We ran r2SCAN+D3(BJ) on Al4Si2SeS (I-42m) and found that its calculated bandgap is 0.81 eV. We ran HSEsol on rhombohedral Bi1 O6 Pb2 Sc1 (R-3, #148) and found that its calculated bandgap is 2.77 eV. When PdCo2PtGe2 (Amm2) (at 3 GPa) is calculated with HSE12s, the calculated bandgap is 0.00 eV. When trigonal Co2 Si6 Ti1 (P-3m1, #164) is calculated with HSE06 hybrid DFT, the calculated bandgap is 0.00 eV. We ran HSE06 hybrid DFT on monoclinic Lu1 Mg3 N3 O3 Sc2 (C2/m, #12) and found that its calculated bandgap is 1.94 eV. We ran DFT (PBEsol) on tetragonal Pd1 Ta1 (P4/nmm, #129) (-2% uniaxial strain along [100]) and found that its calculated bandgap is 0.00 eV. We ran SCAN0 on Pb3In2O5Se (P4/mmm) (on the lattice of Ba3In2O5Se) (remark: doubtful: the k-points may have missed a band edge, or a crossing of bands) and found that its calculated bandgap is 1.55 eV. When rhombohedral Fe6 Si1 (R-3m, #166) (at 2.5 GPa) is calculated with DFT-LDA, the calculated bandgap is 0.00 eV. When cubic Fe1 K1 O3 (Pm-3m, #221) (spins parallel) is calculated with HSE06 hybrid DFT, the calculated bandgap is 0.00 eV. We ran HSE06 hybrid DFT on monoclinic Cd1 Mg2 S4 Zn1 (Cm, #8) (at 6 GPa) and found that its calculated bandgap is 3.53 eV. We ran HSE12 on orthorhombic B1 F5 Pb1 (Pmn2₁, #31) (on the lattice of BaBF5) and found that its calculated bandgap is 7.37 eV. We ran rev-vdW-DF2 on monoclinic Bi1 Ca1 F6 (C2/m, #12) and found that its calculated bandgap is 0.00 eV. We ran HSE06 hybrid DFT on tetragonal Ge2 Ir2 Nb1 (I4/mmm, #139) (on the lattice of Co2NbGe2) and found that its calculated bandgap is 0.00 eV. When C6H8N3O5Re (P-1) (at 2 GPa) is calculated with rVV10, the calculated bandgap is 3.05 eV. When In2O (R-3m) is calculated with HSE06+D3(BJ), the calculated bandgap is 0.00 eV. We ran HSE06 hybrid DFT on cubic Ca1 Ge1 In2 (Fm-3m, #225) and found that its calculated bandgap is 0.00 eV. We ran LAK on rhombohedral C1 Y3 (R-3m, #166) and found that its calculated bandgap is 0.00 eV. When monoclinic Cs2 La1 O4 Y1 (P2/m, #10) is calculated with HSE06 hybrid DFT, the calculated bandgap is 3.64 eV. We ran r2SCAN+rVV10 on V3Mo5 (Im-3m) and found that its calculated bandgap is 0.00 eV. When tetragonal B2 O7 Pb2 Si1 (P-42₁m, #113) is calculated with DFT-LDA, the calculated bandgap is 2.84 eV. We ran rMS-RPBEl on awaruite (Ni₃Fe) (+4.5% biaxial strain in the (111) plane) and found that its calculated bandgap is 0.00 eV. When monoclinic ordered W₀.₆Mo₀.₄N (Cm, #8) (-0.5% biaxial strain in the (001) plane) is calculated with DFT-LDA, the calculated bandgap is 0.00 eV. When trigonal Al2 Ga4 P1 Sb5 (P3m1, #156) (+2.25% uniaxial strain along [1-100]) is calculated with HSE06 hybrid DFT, the calculated bandgap is 0.26 eV. When triclinic Cr1 Ni2 S4 (P-1, #2) (on the lattice of CrV2S4) is calculated with HSE06 hybrid DFT, the calculated bandgap is 0.00 eV.